Computed values

* BeCd3S2Te2(11-20) slab (R3m), 4.2 Å thick layer: HSE06 E_surf 0.2 J m-2
* CuInGa3 (P21/m), (010) surface, 7.8 Å film: SevenNet-0 (machine-learned potential) E_surf 0.4 J m-2
* Ir4PdSc5(110) slab (P4/mmm), 8.9 Å thick layer: optB86b-vdW (remark: doubtful: it includes the strain energy of another functional's geometry) E_surf 2.0 J m-2
* Rh2In3 (P-3m1), (0001) surface, 16.4 Å film: LDA (remark: doubtful: it includes the strain energy of another functional's geometry) E_surf 1.1 J m-2
* ordered CaAuP0.5Sb0.5(11-20) slab (P3m1), 8.9 Å thick layer: rev-vdW-DF2 (remark: doubtful: it includes the strain energy of another functional's geometry) E_surf 0.7 J m-2
* Pd2Ta(001) slab (I4/mmm), 8.4 Å thick layer: HSE06 (remark: doubtful: it includes the strain energy of another functional's geometry) E_surf 2.3 J m-2
* ordered Mg0.25Hg0.25Zn0.5S(11-20) slab (R3m), 9.8 Å thick layer: HSEsol (remark: doubtful: it includes the strain energy of another functional's geometry) E_surf 0.4 J m-2
* Bi2La3Te(010) slab (Immm), 9.8 Å thick layer: r2SCAN E_surf 0.5 J m-2